## tetragonal FeNi$_6$Ag (P4/mmm)
r²SCAN results
interband ε$_2$ averaged over 800–2500 nm: 40

## tetragonal SrNi$_4$In$_6$ (I$\bar{4}$2m)
r²SCAN results
interband ε$_2$ averaged over 800–2500 nm: 29

## Sc2GeS (R-3m)
r²SCAN results
interband ε$_2$ averaged over 800–2500 nm: 16

## hexagonal Mg$_4$Ir$_2$AlSi (P$\bar{6}$m2)
r²SCAN results
interband ε$_2$ averaged over 800–2500 nm: 11